O4 Tl3 V1 in P6_3, no. 173 by DD-r2SCANH with spin-orbit coupling => calculated band-gap energy 4.1 eV
HgTe in P3221 by r2SCAN+D4 => ρ 8.66 g/cm^3, energy above the convex hull of competing phases 23 meV/atom; vs experimental value: HgTe (F-43m): density = 8.079 g/cm³ (single crystal, 290 K)
Ba1 Pt1 Si1 in P2_13, no. 198 by phonons alone in PBEsol, at 300 K => electron MFP at 300 K 13.0 nm
Cl1 O4 Pb1 Re1 in Cm, no. 8 by HSE06 => calculated smallest direct band-gap energy Eg,dir 3.84 eV
Ca1 Dy1 H6 Re1 in F-43m, no. 216 by PBEsol, Reuss's bound at 300 K => bulk modulus in the Reuss approximation at 300 K calculated with the PBEsol functional 75 GPa
B2 S4 Zn1 in I-4, no. 82, temperature: 300, carriers: holes, doping: 19 by r2SCAN => calculated band-gap energy (incl. SOC) 3.08 eV
Br11 Ge4 Li3 in P-1, no. 2 by r2SCAN+rVV10 => average volume per atom 28 A^3/atom
Cd1 Li1 S2 Tl1 in R3m, no. 160 by r2SCAN => average volume per atom 23 A^3/atom
ordered Ba0.5Sr0.5CdS2 in Pmc2_1, no. 26 by r2SCAN => calculated smallest direct band-gap energy Eg,dir 2.02 eV
B1 Ga1 S4 Zn1 in I-4, no. 82, temperature: 300, doping: 19 by r2SCAN's bands with HSE06's correction to the gap (without spin-orbit coupling) => calculated E_CBM − E_VBM of the bands used (negative for an overlap) 3.74 eV
In1 Te6 Y2 in I4/mmm, no. 139 by r2SCAN, for the best-conducting or the mean polarisation => lowest plasmon energy for the electric field along the most conductive direction or averaged over directions 15.72 eV
B2 Ge1 O6 Sr1 in P1, no. 1 by r2SCAN => E_form -2.5 eV per atom